Simulation summary

monoclinic Pd3Sn4(010) (C2/m), top layer Pd3Sn4, then Pd3Sn4 | r²SCAN | surface formation energy: 1.0 J m-2
SrIrPdGaSn (P4/nmm), (001) surface, ending in Sr over Ir | r²SCAN | workfunction: 2.2 eV
tetragonal CdGeN2 (I-42d), Sb-for-Ge substitution, host decomposition products as atomic reservoirs | r2SCAN with HSE06 band edges | E_form (EF at midgap): 0.93 eV
rhombohedral Cr2O8Sr3(0001) (R-3m), top layer Sr, then 3 O | r²SCAN | workfunction: 1.8 eV
In3AlSb4 (P-43m), interstitial Sb | r2SCAN+rVV10 with HSE06 band edges | (+/0) charge transition level above the VBM: 0.48 eV | (+/0) charge transition level below the CBM: 0.35 eV | (0/−) charge transition level above the VBM: 0.79 eV | (0/−) charge transition level below the CBM: 0.04 eV
YCrI6 (C2) | r2SCAN+U+rVV10 | total magnetic moment per atom: 0.4 μB/atom
Cu2MgSiSe4 (Pmn21), Cr on Mg's site, in the growth that favours it most | r2SCAN with HSE06 band edges (remark: further charges may be stable) | E_form (EF at midgap): 0.92 eV
cubic AsPr (Fm-3m), isolated Hf solute atom | r2SCAN+rVV10 (remark: it replaces Pr; with a chemical potential of -3.55 eV for the replaced atom) | solution enthalpy referenced to the pure solute element: -2.09 eV
triclinic CeHf3O8 (P1), Hf vacancy, position 1a, x/a = 0.48, y/b = 0.51, z/c = 0.95 | HSE | (+/0) charge transition level above the VBM: 1.42 eV | (+/0) charge transition level below the CBM: 2.24 eV | (0/−) charge transition level above the VBM: 1.70 eV | (0/−) charge transition level below the CBM: 1.96 eV | (−/4−) charge transition level above the VBM: 1.77 eV | (−/4−) charge transition level below the CBM: 1.89 eV
tolovkite (IrSbS) (P213), (110) surface, ending in S over Ir, from the bulk band edges | HSE | E_vac − E_VBM: 5.7 eV
triclinic C26H22Bi2Br6S4(-113) (P-1), top layer H, then H2S, from the bulk band edges | HSE | E_vac − E_VBM: 6.2 eV
rhombohedral B6CrO18ScSr6 (R-3), V_Sr migration, ion charge: 2, path: the easiest | HSE06 on a learned potential's paths | activation energy for migration: 1.69 eV
triclinic Hf7O16Zr (P1), Hf self-interstitial | r2SCAN with HSE06 band edges | emission bandwidth at room temperature for hole capture by a center of charge +3: 0.70 eV
Cu3VTeS3 (R3m), (11-20) surface, ending in Cu over S | r²SCAN | depth of empty surface states below the conduction band minimum: 0.18 eV | isotropic surface stress f (tensile positive): 0.2 N/m
β-B4O7Sn(100), top layer B, then 2 O, from the bulk band edges | r²SCAN | electron affinity (EA): 2.8 eV
tetragonal Ca2Ge7O16 (P-4b2), O vacancy, Wyckoff position 8i (0.0, 0.38, 0.25) | r2SCAN with HSE06 band edges (remark: further charges may be stable) | (2+/0) charge transition level above the VBM: 2.79 eV | (2+/0) charge transition level below the CBM: 2.27 eV
orthorhombic Ba2In5P5 (Pnma) | r2SCAN+rVV10 with HSE06 band edges | p-type limit of EF − EV: -0.84 eV | n-type doping limit (E_CBM − EF): 0.05 eV
full-Heusler AlCo2Fe, isolated S solute atom | r²SCAN (remark: it replaces Al; with a chemical potential of -1.12 eV for the replaced atom) | solution enthalpy referenced to the pure solute element: 0.16 eV
tetragonal AsB2P (P-4m2), P vacancy | r2SCAN with HSE06 band edges (remark: further charges may be stable) | unpaired-electron count n_unp at a net charge of 0: 1 | unpaired-electron count n_unp at a net charge of -1: 0.00 | unpaired-electron count n_unp at a net charge of -2: 1
trigonal AuLa2Pd3Sn2(10-11) (P3m1), top layer Sn, then La | r²SCAN | workfunction: 3.6 eV
tetragonal CdP4Si2Zn (I-4), interstitial H, in the growth limit that most favours this defect | r2SCAN with HSE06 band edges | defect formation energy of the +1 charge state for EF at the valence band edge: 0.47 eV | defect formation energy of the -1 charge state for EF at the valence band edge: 3.43 eV
hexagonal K2O9Si3Zr (P63/m), Al-for-Zr substitution | r2SCAN with HSE06 band edges (remark: further charges may be stable) | PL FWHM (300 K, electron capture, initial charge 0): 0.92 eV
monoclinic AsMg2P3Si2 (C2), Si-on-Mg antisite, in the growth limit that most favours this defect | r2SCAN with HSE06 band edges | E_form (EF at midgap): 1.14 eV
GaAl3N4 (Pmn21), N on Ga's site, in the growth that favours it most | r2SCAN with HSE06 band edges | defect formation energy of the +2 charge state for EF at the valence band edge: 6.14 eV | defect formation energy of the +1 charge state for EF at the valence band edge: 7.16 eV | defect formation energy of the 0 charge state for EF at the valence band edge: 9.46 eV | defect formation energy of the -1 charge state for EF at the valence band edge: 11.91 eV | defect formation energy of the -3 charge state for EF at the valence band edge: 19.31 eV | defect formation energy of the -4 charge state for EF at the valence band edge: 24.32 eV